DFT results

Within LAK with a full core hole on r2SCAN geometries, an O atom (neighbours Zn at 1.98 Å (which has 6 O), Zn at 2.00 Å (4 O), In at 2.17 Å (5 O), In at 2.18 Å (6 O)) in amorphous InGaZnO4 (cooled at 270 K/ps) (defect-free, quenched sample 7, 1 eV broadening, energy scale calibrated to ZnO's measured peak) (remark: such values missed their lab check; a learned potential made the glass) is found to have an oxygen K-edge XAS onset (0.25 Mb cross-section threshold) of 532.03 eV, an O K-edge XAS intensity-weighted average energy (IWAE, 528–548 eV) of 538.40 eV, an O K-edge NEXAFS peak position (1st of 2) of 535.1 eV and a hν at the 2nd of 2 O K-edge absorption maxima of 545.8 eV.